* scandium vanadate (Cmcm), antisite vanadium on the Sc sublattice: r2SCAN with HSE06 band edges (remark: further charges may be stable) no-phonon line energy for hole trapping by the defect in charge state 0 2.66 eV, reorganization energy for hole capture by the q = 0 defect 0.72 eV, avg. phonon energy (h⁺ capture at q = 0) 93 meV, lower-bound Huang-Rhys factor for capture of a hole by the defect with charge 0 7.7, classical hole capture barrier (q = 0) 1.32 eV, PL band maximum ħω_max for radiative capture of a VBM hole in charge state 0 1.95 eV
* copper germanium selenide (Cc), Se self-interstitial, in the growth regime where the defect forms most readily: r2SCAN with HSE06 band edges (remark: further charges may be stable) defect formation energy ΔHD,q (q = 0, EF = EV) 2.46 eV, defect formation energy ΔHD,q (q = -2, EF = EV) 4.23 eV
* calcium tetraborate (Pmn21), Be-for-B substitution, site 4b, x/a = 0.25, y/b = 0.82, z/c = 0.02: r2SCAN with HSE06 band edges (remark: further charges may be stable) zero-phonon line (ZPL) for electron capture at q = 0 6.82 eV, relaxation energy for electron capture in charge state 0 1.55 eV, avg. phonon energy (e⁻ capture at q = 0) 99 meV, lower bound on the HR factor for electron capture at charge 0 15.7, classical barrier for nonradiative electron capture in the 0 charge state 4.50 eV, free-to-bound emission peak (radiative electron capture, initial q = 0) 5.27 eV
* indium gallium zinc oxide (R3m), Li-for-In substitution: hybrid DFT (HSE06) (+1/+2) thermodynamic transition level above the valence band edge 0.61 eV, (+1/+2) thermodynamic transition level below the conduction band edge 2.43 eV, (-2/-1) thermodynamic transition level above the valence band edge 1.15 eV, (-2/-1) thermodynamic transition level below the conduction band edge 1.89 eV
* LaSiBO5 (P31), Mg-for-La substitution, in the growth regime where the defect forms most readily: r2SCAN with HSE06 band edges (remark: further charges may be stable) defect formation energy ΔHD,q (q = 0, EF = EV) 2.83 eV, defect formation energy ΔHD,q (q = -1, EF = EV) 4.48 eV
* Zn2TeSe (P3m1), N-for-Se substitution: hybrid DFT (HSE06) (-1/0) thermodynamic transition level above the valence band edge 0.08 eV, (-1/0) thermodynamic transition level below the conduction band edge 1.42 eV
* β-Si3N4 (P63/m), vacancy of N next to interstitial H: PBE0 (remark: v_N–H_i(-4) may not be converged; at or just beyond a band edge in HSE06) (-4/-3) thermodynamic transition level above the valence band edge 6.29 eV, (-4/-3) thermodynamic transition level below the conduction band edge 0.24 eV
* KTlBr4(101) surface (Pnna), outermost layer K, subsurface Br, from the bulk band edges: hybrid DFT (HSE06) VBM depth below vacuum 6.8 eV
* monoclinic gallium oxide, Li–Li defect pair (Li_Ga–Li_Ga): hybrid DFT (HSE06) (remark: the host may rearrange around Li_Ga–Li_Ga(+2)) magnetic moment (q = +2) 2 μ_B
* SrCo2Ge2 (I4/mmm), dilute Ga solute: DFT (r2SCAN) (remark: it replaces Ge) ΔH_soln (at solute saturation) 0.54 eV, volume change of the host lattice 0.4 Å³ per solute atom
* cubic Hf3N4 (I-43d), Ta on Hf's site: r2SCAN with HSE06 band edges (0/+1) thermodynamic transition level above the valence band edge 1.94 eV, (0/+1) thermodynamic transition level below the conduction band edge 0.00 eV
* Sm(SeO3)Cl (Pnma), self-trapped electron: DFT (r2SCAN) energy gain of the trapped state over the delocalized state 1.70 eV, depth of the level below the bottom of the conduction band 3.95 eV, lattice deformation energy 2.25 eV, activation energy for hopping 0.83 eV
* Ta14AuS2(01-12) surface (R-3), outermost layer Ta, subsurface Ta and S and, on the other side, outermost layer Ta, subsurface 2 Ta: DFT (r2SCAN) avg. surface energy γs 2.56 J m-2, mean tensile surface stress τ (in-plane average) 2.6 N/m
* yttrium molybdate (P-421m), Mg-for-Y substitution: r2SCAN with HSE06 band edges zero-phonon line (ZPL) for electron capture at q = 0 3.63 eV, relaxation energy for electron capture in charge state 0 1.11 eV, avg. phonon energy (e⁻ capture at q = 0) 82 meV, lower bound on the HR factor for electron capture at charge 0 13.5, classical barrier for nonradiative electron capture in the 0 charge state 1.43 eV, free-to-bound emission peak (radiative electron capture, initial q = 0) 2.52 eV
* CuAuSe4 (P21/m), Sb-for-Se substitution, 4f (0.1, 0.5, 0.31), growth limit minimizing the defect's ΔHf: r2SCAN with HSE06 band edges defect formation energy E^f for a mid-gap Fermi level 1.35 eV
* C12H12HoNaO12(021) surface (C2221), outermost layer HO (out of CHO2), subsurface O, half a plane of O, CO (out of CHO2) and C2H2, from the bulk band edges: r2SCAN+rVV10 (remark: 4f levels left out) VBM depth below vacuum 7.1 eV
* La2Rh3Sn5(110) surface (Ibam), outermost layer Sn, subsurface 2 Rh: DFT (r2SCAN) workfunction 4.3 eV
* Na2BeSiO4 (P21/c), O self-interstitial: r2SCAN with HSE06 band edges no-phonon line energy for hole trapping by the defect in charge state -1 3.69 eV, reorganization energy for hole capture by the q = -1 defect 2.25 eV, avg. phonon energy (h⁺ capture at q = -1) 44 meV, lower-bound Huang-Rhys factor for capture of a hole by the defect with charge -1 51.8, classical hole capture barrier (q = -1) 0.23 eV, PL band maximum ħω_max for radiative capture of a VBM hole in charge state -1 1.44 eV
* antiperovskite Mn3SnN (Pm-3m), single nickel impurity atom: DFT (r2SCAN) (remark: it replaces Mn; with a chemical potential of -0.13 eV for the replaced atom) heat of solution with respect to the pure elemental solute 0.41 eV
* SrAs2O6 (P-31m), As self-interstitial: hybrid DFT (HSE06) (-1/0) thermodynamic transition level above the valence band edge 4.68 eV, (-1/0) thermodynamic transition level below the conduction band edge 0.91 eV
* La2NiAl4Ge2(101) surface (I4/mmm), outermost layer Al, subsurface Ge: DFT (r2SCAN) workfunction 3.5 eV
* Ca2BiF (P21/c), missing Ca atom, site multiplicity 4, Wyckoff letter e, coordinates 0.04 0.24 0.38: r2SCAN+rVV10 with HSE06 band edges (remark: further charges may be stable) zero-phonon line (ZPL) for electron capture at q = -1 1.23 eV, relaxation energy for electron capture in charge state -1 0.47 eV, avg. phonon energy (e⁻ capture at q = -1) 23 meV, lower bound on the HR factor for electron capture at charge -1 20.5, classical barrier for nonradiative electron capture in the -1 charge state 0.32 eV, free-to-bound emission peak (radiative electron capture, initial q = -1) 0.77 eV
* CuAu-ordered copper indium sulfide (P-4m2), antisite In on the S sublattice, in the growth regime where the defect forms most readily: r2SCAN with HSE06 band edges defect formation energy E^f for a mid-gap Fermi level 1.71 eV
* barium dititanate (Pnma), missing Ti atom, Wyck. 4c, x/a = 0.15, y/b = 0.25, z/c = 0.59: r2SCAN with HSE06 band edges (remark: further charges may be stable) (0/+1) thermodynamic transition level above the valence band edge 1.24 eV, (0/+1) thermodynamic transition level below the conduction band edge 3.30 eV, (-1/0) thermodynamic transition level above the valence band edge 2.01 eV, (-1/0) thermodynamic transition level below the conduction band edge 2.53 eV, (-3/-1) thermodynamic transition level above the valence band edge 2.63 eV, (-3/-1) thermodynamic transition level below the conduction band edge 1.90 eV